Simulation summary

MACE-MPA-0 (machine-learned potential) gives a neutral Ge vacancy defect (v<sub>Ge</sub>) (site 1 of 3) in SnGe<sub>3</sub>Si<sub>8</sub> (P3m1) (supercell size: 36 atoms, reference: pure elements) a defect formation energy of 2.60 eV.